First-principles data

Q: What does optB88-vdW//rev-vdW-DF2 give for the dissociation of adsorbed CH3OH to adsorbed CH3 and OH on the Mo(110) surface with CO preadsorbed at a coverage of 7.1 nm⁻² (1.12 nm² surface supercell) (remark: the same calculation in rev-vdW-DF2 missed its lab check on clean surfaces' barriers; a lower path, on which other bonds change too, may exist)?
A: The transition-state energy relative to the adsorbed reactant is 1.22 eV, the reverse reaction barrier with respect to separately adsorbed products is 2.63 eV and the ΔΔE_TS (covered − clean, each vs. gas phase) is -0.23 eV.